First-principles data

formula; space group; system; functional; remark; result
Ca1 Rb1 Sb1; P4/nmm; at a temperature of 600 K; r²SCAN+rVV10; -; "frequency at 50% cumulative lattice thermal conductivity for 100 nm grains 48 1/cm; frequency at 90% cumulative lattice thermal conductivity for 100 nm grains 186 1/cm"
O1 Sb2 Se2; C2/m; hole carriers; r²SCAN+SOC; The undoped crystal's own electrons and holes change the coefficient by 10 μV/K or more up to 10¹⁹ per cm³ at 900 K, and the second set's often at heavier doping and lower temperature too. Those values, of which some even have their sign reversed, hang on the gap, and on giving electrons and holes the same relaxation time. r2SCAN usually makes a gap too narrow. HSE06 gives these bands a gap of 1.35 eV; "S (300 K, doping 1e+18 cm⁻³) 680 μV/K; S (300 K, doping 1e+19 cm⁻³) 482 μV/K; S (300 K, doping 1e+20 cm⁻³) 287 μV/K; S (300 K, doping 1e+21 cm⁻³) 111 μV/K"
beta-BaCu₂S₂; -; -; r2SCAN meta-GGA; -; "Fröhlich polaron constant α of conduction electrons 1.03; polaron binding energy E_pol (electron) 28 meV; polaron effective mass m*_p (electron) 0.37 m₀; average LO phonon energy 27 meV"
B1 O3 Sb1 Sr3; P6₃/mmc; -; r2SCAN meta-GGA; -; "square root of the per-axis mean-square displacement (MSD) of Sr at 0 K 0.042 Å; square root of the per-axis mean-square displacement (MSD) of Sb at 0 K 0.039 Å; square root of the per-axis mean-square displacement (MSD) of B at 0 K 0.053 Å; square root of the per-axis mean-square displacement (MSD) of O at 0 K 0.061 Å"